{"compound": "Zn5Ce", "space_group": "#191", "system": "under biaxial strain of +2.4% in the (11-20) plane, other dimensions fixed", "method": "GGA-PBE", "calculated energy band gap [eV]": 0.00}